| Formula | Symmetry | Case | Theory | Remark | Result |
|---|---|---|---|---|---|
| rhombohedral Ge₉Si₅ | R3m, rhombohedral | +1.6% biaxial strain in (0001), no Poisson relaxation | PBEsol | - | total energy per atom referenced to zero strain 6.605 meV/atom; ⟨σ_∥⟩ (tension positive) 2.982 GPa |
| hexagonal intermetallic Cu₃Sn | P6₃/mmc, hexagonal | -3% biaxial strain in (0001), no Poisson relaxation | LDA | doubtful | total energy per atom referenced to zero strain 25.54 meV/atom |
| fergusonite lutetium tantalate | C2/c, monoclinic | -1.5% biaxial strain parallel to (010) | PBE | doubtful | total energy per atom referenced to zero strain 6.824 meV/atom |
| ordered W₀.₅Mo₀.₅Te₂ | - | sheet, uniaxial strain ε_xx = +1%, x ∥ shortest lattice vector | r2SCAN | - | total energy per atom referenced to zero strain 0.902 meV/atom; uniaxial stress (tension positive) 0.801 N/m |
| rutile titanium dioxide | - | -0.75% biaxial strain parallel to (001) | PBE | - | total energy per atom referenced to zero strain 1.260 meV/atom; ⟨σ_∥⟩ (tension positive) -2.580 GPa |
| monoclinic tin platinum selenide (SnPtSe₄) | P2/m, monoclinic | +0.5% biaxial strain parallel to (100) | r2SCAN+D3(BJ) | - | total energy per atom referenced to zero strain 0.538 meV/atom; ⟨σ_∥⟩ (tension positive) 0.738 GPa |
| orthorhombic intermetallic CoPd₃Ni₂ | Amm2, orthorhombic | +3% biaxial strain parallel to (001) | MACE-MPA-0 (machine-learned potential) | - | total energy per atom referenced to zero strain 17.37 meV/atom; ⟨σ_∥⟩ (tension positive) 6.648 GPa |
| monoclinic ordered Sn₀.₅Si₀.₅O₂ | C2, monoclinic | ε_[100] = +2%, uniaxial | PET-OMat-S (machine-learned potential) | - | total energy per atom referenced to zero strain 0.785 meV/atom; uniaxial stress (tension positive) 0.684 GPa |
| SrSn2As2 | R-3m | +0.8% biaxial strain in the (0001) plane | PBEsol | - | total energy per atom referenced to zero strain 1.086 meV/atom; ⟨σ_∥⟩ (tension positive) 0.817 GPa |
| CsCl-type ScAl | - | -1.2% biaxial strain parallel to (001) | PET-OMAD-S (machine-learned potential) | - | total energy per atom referenced to zero strain 1.092 meV/atom; ⟨σ_∥⟩ (tension positive) -0.712 GPa |
| tetragonal silver tetrafluoroaurate | I4/mcm, tetragonal | -1% biaxial strain parallel to (001) | vdW-DF-cx | - | total energy per atom referenced to zero strain 0.481 meV/atom; ⟨σ_∥⟩ (tension positive) -0.594 GPa |
| orthorhombic magnesium lead zirconium sulfide (MgPbZr₂S₆) | Pmm2, orthorhombic | +1% biaxial strain parallel to (100) | PET-OMAD-S (machine-learned potential) | - | total energy per atom referenced to zero strain 0.980 meV/atom; ⟨σ_∥⟩ (tension positive) 0.618 GPa |
| trigonal cadmium aluminum hafnium oxide (CdAl₂HfO₆) | P3̄m1, trigonal | +3% biaxial strain in (0001), no Poisson relaxation | PET-MAD-S 1.6 (machine-learned potential) | - | total energy per atom referenced to zero strain 22.36 meV/atom; ⟨σ_∥⟩ (tension positive) 9.892 GPa |
| SnZnSi2O6 | C2/c | +2.25% biaxial strain in the (100) plane, other dimensions held | PBEsol | - | total energy per atom referenced to zero strain 5.774 meV/atom; ⟨σ_∥⟩ (tension positive) 3.278 GPa |
| tetragonal ordered Zr₀.₅Ti₀.₅Cu | P4mm, tetragonal | +1% biaxial strain parallel to (001) | MACE-MPA-0 (machine-learned potential) | - | total energy per atom referenced to zero strain 0.627 meV/atom; ⟨σ_∥⟩ (tension positive) 0.638 GPa |
| monoclinic hafnium titanium sulfide (Hf₂TiS₆) | C2/m, monoclinic | +2% biaxial strain in (001), no Poisson relaxation | LDA | - | total energy per atom referenced to zero strain 9.008 meV/atom; ⟨σ_∥⟩ (tension positive) 3.545 GPa |
| tetragonal ordered InP₀.₅As₀.₅ | P4̄m2, tetragonal | [110]–[001] shear strain: +1.5% | GFN1-xTB (tight binding) | - | total energy per atom referenced to zero strain 0.447 meV/atom; shear stress τ 0.361 GPa |
| CuAu-ordered InGaSb2 | P-4m2 | -4.5% biaxial strain in the (110) plane, other dimensions held | PET-MAD-S 1.6 (machine-learned potential) | - | total energy per atom referenced to zero strain 44.59 meV/atom; ⟨σ_∥⟩ (tension positive) -5.506 GPa |
| ordered MoS₁.₅Te₀.₂₅Se₀.₂₅ | - | sheet, ε_biax = -1.5% in plane | PET-MAD-S 1.6 (machine-learned potential) | - | total energy per atom referenced to zero strain 6.233 meV/atom; average in-plane stress (tensile positive) -2.279 N/m |
| monoclinic intermetallic NiAuSn₆Bi₂ | C2, monoclinic | -1.5% biaxial strain parallel to (010) | PBEsol | doubtful | total energy per atom referenced to zero strain 4.280 meV/atom |
| tetragonal lanthanum copper oxyselenide | P4/nmm, tetragonal | +2% biaxial strain in (110), no Poisson relaxation | MACE-MPA-0 (machine-learned potential) | - | total energy per atom referenced to zero strain 7.247 meV/atom; ⟨σ_∥⟩ (tension positive) 3.034 GPa |
| stishovite (silica) | - | under uniaxial strain of +2.4% in the [110] direction, other dimensions fixed | non-SCC DFTB (tight binding) | - | total energy per atom referenced to zero strain 8.837 meV/atom; uniaxial stress (tension positive) 15.16 GPa |
| PdNi3Si4 | Pm | -1.2% uniaxial strain along [001] | GFN1-xTB (tight binding) | doubtful: it relaxed to a cell whose proportions differ from the given one's by over 8% | total energy per atom referenced to zero strain 0.321 meV/atom; uniaxial stress (tension positive) -0.712 GPa |
| 6H-silicon carbide | P6₃mc, hexagonal | ε_[0001] = +3%, uniaxial | PET-OMat-S (machine-learned potential) | - | total energy per atom referenced to zero strain 14.33 meV/atom; uniaxial stress (tension positive) 14.39 GPa |
| tetragonal CeMo₂CSi₂ | P4/mmm, tetragonal | +0.5% biaxial strain parallel to (110) | PBEsol | - | total energy per atom referenced to zero strain 0.617 meV/atom; ⟨σ_∥⟩ (tension positive) 1.474 GPa |
| tetragonal niobium nitride | I4₁md, tetragonal | -2.25% biaxial strain in (001), no Poisson relaxation | PET-OMAD-S (machine-learned potential) | - | total energy per atom referenced to zero strain 27.29 meV/atom; ⟨σ_∥⟩ (tension positive) -19.75 GPa |
| cubic intermetallic Ti₃Fe₅ | Im3̄m, cubic | -3% biaxial strain parallel to (001) | SevenNet-0 (machine-learned potential) | - | total energy per atom referenced to zero strain 15.02 meV/atom; ⟨σ_∥⟩ (tension positive) -5.926 GPa |
| theta-Al2O3 | C2/m | +4.5% biaxial strain in the (001) plane, other dimensions held | rigid-ion Morse (force field) | - | total energy per atom referenced to zero strain 50.40 meV/atom; ⟨σ_∥⟩ (tension positive) 18.61 GPa |
| rhombohedral gallium indium oxide (GaInO₃) | R32, rhombohedral | ε_[0001] = +1.5%, uniaxial | PBEsol | - | total energy per atom referenced to zero strain 1.424 meV/atom; uniaxial stress (tension positive) 2.983 GPa |
| hexagonal zirconium silver germanide (Zr₃Ag₄Ge₂) | P6̄2m, hexagonal | -3% biaxial strain parallel to (0001) | PET-OMat-S (machine-learned potential) | - | total energy per atom referenced to zero strain 11.52 meV/atom; ⟨σ_∥⟩ (tension positive) -3.322 GPa |
| indium nitride | - | +2% biaxial strain parallel to (0001) | GFN1-xTB (tight binding) | - | total energy per atom referenced to zero strain 5.606 meV/atom; ⟨σ_∥⟩ (tension positive) 2.526 GPa |
| trigonal intermetallic MnFeCo | P3m1, trigonal | ε_[112̄0] = +2.4%, uniaxial | MEAM (force field) | - | total energy per atom referenced to zero strain 3.040 meV/atom; uniaxial stress (tension positive) 3.339 GPa |